Simulation summary

We ran r2SCAN+SOC on a (110) slab of intermetallic Hf₅Pd₃ (space group P4/mmm, tetragonal) (6.9 Å film) (remark: doubtful: it includes the strain energy of another functional's geometry) and found that its γ_surf is 1.90 J/m^2.

When a (100) slab of zirconium manganese germanide ZrMnGe₂ (space group P4/nmm, tetragonal) (11.2 Å film) is calculated with HSE06, the computed electronic band gap is 0.00 eV.

We ran r2SCAN on the indium bismuth phosphide In₈Bi₇P (space group Imm2, orthorhombic) and found that its average distance between P and its 4 nearest neighbours is 2.662 Å.

When a lead atom occupying a hafnium lattice site in hafnium zinc nitride Hf₃Zn₃N (space group Fd3̄m, cubic) (1 in 12) is calculated with vdW-DF2 (remark: doubtful: it includes the strain energy of another functional's geometry), the substitution energy E_sub is 3.06 eV.

When a nitrogen atom occupying a phosphorus lattice site (site 3 of 3) in ordered GaP₀.₃₇₅As₀.₆₂₅ (space group Cm, monoclinic) (1 in 6) is calculated with HISS, the computed largest Eg near the Fermi energy is 0.992 eV and the computed E_LUMO − E_HOMO is 0.992 eV.

When the (010) surface of CoPt6Ni5 (space group Cmmm) (5.7 Å film) is calculated with r2SCAN, the γ_surf is 2.30 J/m^2.

When a two-dimensional (2D) nanosheet of SbSeCl (space group R3̄m, rhombohedral) (1 layer) is calculated with HSE06+D3 (remark: doubtful), the IP is 7.06 eV.

When a (110) slab of intermetallic Ba₅AuAg₄ (space group P4/mmm, tetragonal) (5.6 Å film) is calculated with PBEsol, the work function is 2.21 eV.

When intermetallic Au₈Ag₃In₂ (space group Cmmm, orthorhombic) is calculated with PBEsol, the volume per atom is 19.5 Å^3/atom.

We ran r2SCAN on a neutral cobalt vacancy (site 1 of 2) in intermetallic Ti₅Co₄Pd (space group P4/mmm, tetragonal) (40-atom cell) and found that its spin polarization near the Fermi level is 41.31 % and its maximum site-projected spin moment is 1.293 μB.

We ran RS-DDH on a vanadium atom occupying a titanium lattice site in lithium silver titanium sulfide Li₂Ag₂TiS₄ (space group I4̄2m, tetragonal) (1 in 4) and found that its computed largest Eg near the Fermi energy is 2.259 eV, its computed E_LUMO − E_HOMO is 2.259 eV, its total spin moment ms of the cell is 1 μB and its maximum site-projected spin moment is 0.976 μB.

We ran r2SCAN+D3(BJ)-ATM on a neutral In vacancy (site 4 of 4) in Mg2In9Sn (space group P4/mmm) (24-atom cell) and found that its near-Fermi-level density of states (DOS, window half-width ≈ 0.4 eV) is 0.417 states/eV per atom.